Al substituting for Hf paired with an O vacancy at the 180° domain wall on (010) in polar orthorhombic (Pca2₁) HfO₂, with the tetragonal pattern reversed and the polar layers in register, which is locally Pbca, charge +1, defect at (0, 0, 0) and (0.25, -0.25, 0.25) of the non-polar parent's cell, 3-fold O site, one defect per 53 Å² of wall, wall moving with oxygen staying in its cation tetrahedron by HSE06 on r²SCAN+rVV10 geometries (remark: not checked against measurements; the top may be too high, as the path runs back on itself; uncorrected for its images' field, which can attract the wall) -> energy barrier for the domain wall to step through the defect in the easier direction 1.160 eV, barrier to the wall stepping through the defect in the less favourable direction 1.301 eV, overall activation energy for the domain wall to cross the defect, easier direction 1.934 eV, highest overall energy barrier for domain-wall motion past the defect in the harder direction 2.279 eV
Y-for-Al substitution at the (101̄0) 180° domain wall of wurtzite-structure AlN, the zigzag inversion boundary IDB*, at +2% biaxial strain across the polar axis, charge 0, one defect per 93 Å² of wall, wall moving held flat by LDA on r²SCAN+rVV10 geometries (remark: not checked against measurements) -> energy barrier for the domain wall to step through the defect in the easier direction 2.372 eV, barrier to the wall stepping through the defect in the less favourable direction 2.578 eV, overall activation energy for the domain wall to cross the defect, easier direction 2.532 eV, highest overall energy barrier for domain-wall motion past the defect in the harder direction 2.578 eV, clean-wall barrier for an equal wall area 2.367 eV
Si-for-Ga substitution at the (213̄0) 180° domain wall of wurtzite-structure GaN, an IDB* with a kink every 2½ cells, whose step moves those kinks, charge +1, one defect per 87 Å² of wall by r²SCAN on r²SCAN+rVV10 geometries (remark: not checked against measurements; uncorrected for its images' field, which can attract the wall) -> energy barrier for the domain wall to step through the defect in the easier direction 1.679 eV, barrier to the wall stepping through the defect in the less favourable direction 1.680 eV, overall activation energy for the domain wall to cross the defect, easier direction 1.679 eV, highest overall energy barrier for domain-wall motion past the defect in the harder direction 1.734 eV
Ta_Hf at the 180° domain wall on (100) in polar orthorhombic Hf₀.₅Zr₀.₅O₂ (space group Pca2_1), with the tetragonal pattern reversed and the polar layers in register, cations ordered in planes that alternate along c, charge +1, defect at (0, 0, 0) of the non-polar parent's cell, one defect per 51 Å² of wall, wall moving with oxygen crossing the cation plane by LDA on r²SCAN+rVV10 geometries (remark: not checked against measurements; uncorrected for its images' field, which can attract the wall) -> energy barrier for the domain wall to step through the defect in the easier direction 0.159 eV, barrier to the wall stepping through the defect in the less favourable direction 0.236 eV, overall activation energy for the domain wall to cross the defect, easier direction 0.219 eV, highest overall energy barrier for domain-wall motion past the defect in the harder direction 0.236 eV
W_Hf at the 180° domain wall on (010) in polar orthorhombic HfO₂ (space group Pca2_1), with the tetragonal pattern reversed and the polar layers in register, which is locally Pbca, charge +2, defect at (0, 0, 0) of the non-polar parent's cell, one defect per 106 Å² of wall, wall moving with oxygen crossing the cation plane by PBEsol on r²SCAN+rVV10 geometries (remark: not checked against measurements; uncorrected for its images' field, which can attract the wall) -> energy barrier for the domain wall to step through the defect in the easier direction 1.518 eV, barrier to the wall stepping through the defect in the less favourable direction 1.528 eV, overall activation energy for the domain wall to cross the defect, easier direction 1.700 eV, highest overall energy barrier for domain-wall motion past the defect in the harder direction 1.700 eV
Si in place of Al at the 180° domain wall on (10-10) in wurtzite AlN, the zigzag inversion boundary IDB*, at +2% biaxial strain across the polar axis, charge +1, one defect per 93 Å² of wall, wall moving held flat by PBEsol on r²SCAN+rVV10 geometries (remark: not checked against measurements; uncorrected for its images' field, which can attract the wall) -> energy barrier for the domain wall to step through the defect in the easier direction 2.737 eV, barrier to the wall stepping through the defect in the less favourable direction 2.878 eV, overall activation energy for the domain wall to cross the defect, easier direction 2.803 eV, highest overall energy barrier for domain-wall motion past the defect in the harder direction 2.878 eV
a vacancy of O at the 180° domain wall on (110) in polar orthorhombic (Pca21) Hf0.5Zr0.5O2, with the tetragonal pattern reversed and the polar layers in register, cations ordered in planes that alternate along c, charge +2, defect at (0.25, 0.25, 0.25) of the non-polar parent's cell, 4-fold O site, one defect per 74 Å² of wall, wall moving with oxygen crossing the cation plane by PBEsol on r²SCAN+rVV10 geometries (remark: not checked against measurements; depends on the cell's width; a lower path may be missing; uncorrected for its images' field, which can attract the wall) -> energy barrier for the domain wall to step through the defect in the easier direction 0.498 eV, barrier to the wall stepping through the defect in the less favourable direction 0.513 eV, overall activation energy for the domain wall to cross the defect, easier direction 0.498 eV, highest overall energy barrier for domain-wall motion past the defect in the harder direction 0.513 eV
Zn substituting for Li at a (112̄0)-oriented 180° domain wall in R3c LiNbO₃, the Y wall, charge +1, defect at (0.25, 0.25, 0.25) of the non-polar parent's rhombohedral cell, one defect per 82 Å² of wall by r²SCAN+rVV10 (remark: not checked against measurements; uncorrected for its images' field, which can attract the wall) -> energy barrier for the domain wall to step through the defect in the easier direction 0.222 eV, barrier to the wall stepping through the defect in the less favourable direction 0.241 eV, overall activation energy for the domain wall to cross the defect, easier direction 0.275 eV, highest overall energy barrier for domain-wall motion past the defect in the harder direction 0.281 eV
a vacancy of Li at the 180° domain wall on (11-20) in R3c LiNbO3, the Y wall, charge -1, defect at (0.25, 0.25, 0.25) of the non-polar parent's rhombohedral cell, one defect per 82 Å² of wall by PBEsol on r²SCAN+rVV10 geometries (remark: not checked against measurements; uncorrected for its images' field, which can attract the wall) -> energy barrier for the domain wall to step through the defect in the easier direction 0.087 eV, barrier to the wall stepping through the defect in the less favourable direction 0.137 eV, overall activation energy for the domain wall to cross the defect, easier direction 0.263 eV, highest overall energy barrier for domain-wall motion past the defect in the harder direction 0.267 eV
N in place of O at the 180° domain wall on (100) in polar orthorhombic (Pca21) Hf0.5Zr0.5O2, with the tetragonal pattern kept and the polar layers in register, cations ordered in planes that alternate along c, charge -1, defect at (0.25, 0.25, 0.25) of the non-polar parent's cell, 4-fold O site, one defect per 51 Å² of wall, wall moving with oxygen staying in its cation tetrahedron by LDA on r²SCAN+rVV10 geometries (remark: not checked against measurements; the fixed cell favours places midway through a step; depends on the cell's width; uncorrected for its images' field, which can attract the wall) -> energy barrier for the domain wall to step through the defect in the easier direction 0.350 eV, barrier to the wall stepping through the defect in the less favourable direction 0.354 eV, overall activation energy for the domain wall to cross the defect, easier direction 0.405 eV, highest overall energy barrier for domain-wall motion past the defect in the harder direction 0.416 eV
La_Hf at the 180° domain wall on (010) in polar orthorhombic Hf₀.₅Zr₀.₅O₂ (space group Pca2_1), with the tetragonal pattern reversed and the polar layers in register, which is locally Pbca, cations ordered in planes that alternate along c, at +1% biaxial strain across the polar axis, charge -1, defect at (0, 0, 0) of the non-polar parent's cell, one defect per 53 Å² of wall, wall moving with oxygen crossing the cation plane by LDA on r²SCAN+rVV10 geometries (remark: not checked against measurements; uncorrected for its images' field, which can attract the wall) -> energy barrier for the domain wall to step through the defect in the easier direction 0.741 eV, barrier to the wall stepping through the defect in the less favourable direction 0.822 eV, overall activation energy for the domain wall to cross the defect, easier direction 0.884 eV, highest overall energy barrier for domain-wall motion past the defect in the harder direction 0.957 eV
wurtzite AlN with Mg on an Al site and O on an N site, paired, at the 180° domain wall on (112̄0), the armchair inversion boundary, charge 0, defect at (0.333, 0.667, 0) and (0.333, 0.667, -0.5) of the non-polar parent's cell, one defect per 107 Å² of wall, wall moving held flat by HSE06 on r²SCAN+rVV10 geometries (remark: not checked against measurements) -> energy barrier for the domain wall to step through the defect in the easier direction 1.618 eV, barrier to the wall stepping through the defect in the less favourable direction 1.895 eV, overall activation energy for the domain wall to cross the defect, easier direction 2.107 eV, highest overall energy barrier for domain-wall motion past the defect in the harder direction 2.611 eV, clean-wall barrier for an equal wall area 2.017 eV